Simulation summary

the gas-phase dissociative electron attachment e⁻ + BHMe2 → BHMe⁻ + CH3 was studied in B2GP-PLYP-D3(BJ)//ωB97X-D3(BJ) (remark: not checked against measurements), where its 0 K thermochemical threshold energy equals 4.48 eV.
Within r2SCAN meta-GGA, vacancy-mediated migration of silicon in tungsten monocarbide (WC) [P-6m2] (substitutional on the W site, paired with V_W) (remark: not checked against measurements) is found to have a binding energy of the solute–vacancy pair (positive values mean binding) of 1.01 eV.
Within CCSD(T)//ωB97X-D3(BJ), gas-phase ligand exchange between WOF4 and SiH2Cl2 to form WOClF3 and SiH2ClF (remark: not checked against measurements) is found to have a ΔH_r(T = 298 K) of -23.6 kJ mol⁻¹.
adsorbed cyclo[C(CH2CH3)(SiH3)CHCHCHCH] on the Si-terminated NiSi2(111) surface was studied in r2SCAN+rVV10//rev-vdW-DF2 (remark: the same calculation in rev-vdW-DF2 missed its lab check on binding energies), where its adsorption Gibbs free energy ΔG_ads(T, p) at T = 200 °C and p = 10 Pa, harmonic approximation equals 0.46 eV, its adsorption Gibbs free energy ΔG_ads(T, p) at T = 300 °C and p = 10 Pa, harmonic approximation equals 0.75 eV and its adsorption Gibbs free energy ΔG_ads(T, p) at T = 400 °C and p = 10 Pa, harmonic approximation equals 1.05 eV.
Within HSE06 hybrid DFT, Si on Ga's site next to interstitial H in zinc-blende GaP [F-43m] (in its lowest form at each charge) (remark: not checked against measurements) is found to have an Ω_rel at q = 0 of -2.3 Å^3, a formation energy sensitivity to equibiaxial tensile strain in the (001) plane for the defect with charge 0, ∂E_form/∂ε of 15 meV/%, a lowest slope of formation energy vs. tensile strain among defect orientations, uniaxial stress along [110], charge 0 of -1 meV/% and a strain sensitivity of the defect formation energy under [110] uniaxial tensile stress, signed maximum over orientations (q = 0) of 16 meV/%.
Within r2SCAN with semicore states, an O atom (bonded to 2 In and 2 Ga at 1.92 to 2.25 Å) in a-InGaZnO4 cooled at a rate of 3 × 10¹² K/s (quenched sample no. 1, free of defects) (remark: such values missed their lab check; a learned potential made the glass) is found to have a ¹⁷O quadrupolar coupling constant C_Q of -1.63 MHz.
Within harmonic transition-state theory on optB88-vdW//rev-vdW-DF2, surface decomposition of SiF4* to SiF3* + F* on the Si termination of tetragonal-phase MoSi2(112) (remark: the same calculation in rev-vdW-DF2 missed its lab check on barriers; DFT didn't follow the whole path) is found to have a log₁₀ of the forward rate constant k_f (s⁻¹) at 200 °C of 3.3, a log₁₀ of the forward rate constant k_f (s⁻¹) at 300 °C of 4.7, a log₁₀ of the forward rate constant k_f (s⁻¹) at 400 °C of 5.7, a log10(k_rev/s⁻¹) at 300 °C, per site at unit coverages of -3.5 and a log10 of the reaction probability per gas-surface collision at 300 °C of -7.9.
Within r2SCAN meta-GGA, an In atom (bonded to 5 O; to 6 O without the defect; 2.07 Å from the defect) at an O vacancy (charge +2; the missing O was bonded to 4 In; nearest metals In at 2.0 Å, In at 2.1 Å, In at 2.3 Å, In at 2.6 Å and In at 3.4 Å) in amorphous In-Zn-O with In:Zn = 2:1 (remark: not checked against measurements; a learned potential made the glass; without the cell's charged background, about 0.2 eV higher per unit of positive charge; with the core hole its sign may differ) is found to have an initial-state ΔBE(In 1s) vs. the In mean in the defect-free film of 0.34 eV and a change in the atom's initial-state In 1s binding energy on introducing the defect of 0.29 eV.
HfO2:Pr (Pca2₁, 6.25% cation-site substitution, 1.56% of O sites vacant for charge balance) (cell and ions relaxed to zero stress, single Hf30Pr2O63 SQS cell) was studied in GGA-PBEsol, where its tr(ε^S)/3 (static, relative) equals 23.0, its static dielectric constant along the long a axis at fixed strain equals 20.5, its static dielectric constant along b at fixed strain equals 24.8 and its ε_33^S (static, polar axis c) equals 23.8.
Within LAK on r2SCAN geometries, a Ga atom (bonded to 4 O at 1.79 to 1.89 Å) in amorphous indium gallium zinc oxide with an atomic ratio of In:Ga:Zn = 5:1:6 (quenched sample no. 3, free of defects) (remark: such values missed their lab check; a learned potential made the glass) is found to have a quadrupole interaction constant C_Q of the ⁷¹Ga nucleus of 31.1 MHz.
Within transition-state theory with Eckart tunneling on ωB97M-V//ωB97X-D3(BJ), the gas-phase reaction WCl5 + cyclo[NHSiH2NHSiH2] → W(NHSiH2NHSiH2Cl)Cl4 (second reactant: a molecular model of a silazane ring of two Si; surface modeled: silicon nitride) (remark: not checked against measurements; a structure keeps a stray imaginary mode; overstated, as the saddle lies below the reactants; strong spin-orbit coupling is left out) is found to have a base-10 logarithm of the limiting high-pressure rate constant k_∞ in cm³ molecule⁻¹ s⁻¹ at 100 °C of -9.6, a base-10 logarithm of the limiting high-pressure rate constant k_∞ in cm³ molecule⁻¹ s⁻¹ at 200 °C of -9.6, a base-10 logarithm of the limiting high-pressure rate constant k_∞ in cm³ molecule⁻¹ s⁻¹ at 300 °C of -10.2 and a base-10 logarithm of the limiting high-pressure rate constant k_∞ in cm³ molecule⁻¹ s⁻¹ at 400 °C of -10.8.
An N atom (bonded to 2 C, and to Si of the surface) of intact adsorbed imidazole on dried amorphous SiO2, with strained, exposed Si and 1.4 free OH per nm² (coverage 0.69 per nm²) was studied in HSE06 ΔSCF on r2SCAN+rVV10 geometries (remark: its lab check passed, but had no case like this; one small patch, and a learned potential made the glass; the surface is metastable, as it has a lower form), where its N 1s core ionization energy (relative to the vacuum level of the surface with no adsorbate, calibrated using one experimental peak) equals 407.10 eV.
An In atom (neighbours O at 2.05, 2.14, 2.15, 2.35 and 2.55 Å; H at 1.84 Å; nearest metal In at 3.18 Å; 1.84 Å from the defect) at interstitial H (charge -1; as H on metal; nearest metals In at 1.8 Å, In at 2.0 Å, In at 2.8 Å, In at 3.2 Å and In at 3.3 Å) in amorphous-phase In2O3 was studied in HSE06 ΔSCF on r2SCAN geometries (remark: not checked against measurements; a learned potential made the glass; usually not the lowest form at this charge; without the cell's charged background, about 0.2 eV higher per unit of positive charge), where its In 3d core-level shift (CLS) from the mean In binding energy in the pristine film equals -0.03 eV.
The reaction [C6H5N]H* + HfCpCl3 → [C6H5N]Hf(C5H5)Cl2* + HCl (HfCpCl3 = trichloro(cyclopentadienyl)hafnium) at a full inhibitor layer of aniline (bound by aniline → C6H6N* + ½ H2; 1.9 per nm²) on bare Ru(0001) (1.57 nm² cell, gas at 10 Pa) was studied in transition-state theory on rev-vdW-DF2//r2SCAN+rVV10 (remark: not checked against measurements; a higher saddle may lie on the way; from a constrained structure, not a true saddle; other bonds change too; the true top may be higher; with estimated vibrations), where its log10 of the site-normalized net reaction rate in s⁻¹ at 150 °C, with competing channels neglected equals -7.2, its log10 of the site-normalized net reaction rate in s⁻¹ at 250 °C, with competing channels neglected equals -3.4 and its log10 of the site-normalized net reaction rate in s⁻¹ at 350 °C, with competing channels neglected equals -0.7.
gaseous GeH2Cl2 (name: dichlorogermane) was studied in ωB97M-V//ωB97X-D3(BJ), where its Cl 3p contribution to the hole orbital after ionisation without geometry relaxation equals 70 %, its H 1s contribution to the hole orbital after ionisation without geometry relaxation equals 25 % and its rms radius of the orbital vacated by ionization without geometry relaxation equals 2.1 angstrom.
substitutional N on the O site in amorphous Ga-Zn-O (Ga:Zn = 5:1) (at an O site with original Ga–O bond lengths of 1.83, 1.84 and 1.92 Å) was studied in DD-PBE0 (remark: a learned potential made the glass; not checked against measurements, and a related check on crystals missed; a single hole may be bound too weakly; one site in one model), where its defect correlation energy U_eff equals 0.06 eV.